DFT results

With r2SCAN, we obtain for tetragonal AgIn2BiTe2 [I-4m2] a lattice constant a of 4.649 Å, a lattice constant c of 19.77 Å, a density of 6.232 g/cm³, a mean distance to the nearest neighbour of 2.834 Å and a mean distance from Bi to its 4 nearest neighbours of 2.892 Å.